First-principles data

Ir5Pt3 (P4/mmm) by PET-MAD-S 1.6 (machine-learned potential) (remark: without LO-TO splitting) => highest-frequency Γ mode without LO–TO splitting 200 cm^-1
AsBiSb2Y4 (Cmmm), under biaxial strain of -1.2% in the (001) plane by r2SCAN (remark: without LO-TO splitting) => highest-frequency Γ mode without LO–TO splitting 195 cm^-1